rock salt InSe in Fm-3m, (001) in-plane biaxial strain of +1.5% / r²SCAN (remark: doubtful: the k-mesh, or the interpolation on it, may be too coarse) / mean distance to the closest neighbouring atom: 2.879 Å / shortest bond length from Se to its first coordination sphere: 2.879 Å / lattice strain perpendicular to the (001) planes: -1.778 %
intermetallic Mg2ScAg in P4mm, with the lattice vectors of Mg2ScCu / r²SCAN / mean distance to the closest neighbouring atom: 2.885 Å / average of the 8 shortest interatomic distances from the Ag site: 2.847 Å
SrIrGe2 in R-3m, +2.25% biaxial strain in the (0001) plane, other dimensions held / PBEsol / mean distance to the closest neighbouring atom: 2.722 Å / shortest bond length from Sr to its first coordination sphere: 3.167 Å / first-shell Sr bond distance (max.): 3.167 Å
lanthanum bismuth oxide La2BiO2 in I4/mmm, [001]–[100] shear strain: +3.38% / r²SCAN / mean distance to the closest neighbouring atom: 2.627 Å / shortest bond length from O to its first coordination sphere: 2.369 Å / first-shell O bond distance (max.): 2.376 Å
NaTaOCl4 in C2, -2.4% (100) biaxial strain, out-of-plane dimension fixed / rVV10 / mean distance to the closest neighbouring atom: 2.345 Å / shortest bond length from O to its first coordination sphere: 1.894 Å / first-shell O bond distance (max.): 1.894 Å
RhCu5 in P4/mmm, on the lattice of AuCu5 / PBEsol / mean distance to the closest neighbouring atom: 2.546 Å / average of the 12 shortest interatomic distances from the Rh site: 2.640 Å
CsCdBi in P4/nmm, +5.4% shear strain between [100] and [001] / r²SCAN / mean distance to the closest neighbouring atom: 3.314 Å / shortest bond length from Cd to its first coordination sphere: 3.047 Å / first-shell Cd bond distance (max.): 3.092 Å
α-B, +2.25% axial strain along [11-20] at fixed cross-section / r²SCAN / mean distance to the closest neighbouring atom: 1.725 Å / shortest bond length from B to its first coordination sphere: 1.669 Å / first-shell B bond distance (max.): 2.104 Å